Computed values

clean W(110) surface, SiH3(NSi2H6) adsorbed on a full inhibitor layer of aniline (bound by aniline → C6H6N* + ½ H2; 2.7 per nm²), in-plane cell area 1.48 nm²
functional: r²SCAN+rVV10
remark: it binds more strongly between the inhibitors
minimum Si(molecule)–C(inhibitor) distance: 3.47 angstrom
height of the precursor Si atom above the topmost heavy atom of the undisturbed layer: -0.1 angstrom
net QTAIM (Bader) charge of the adsorbed species: -0.02 e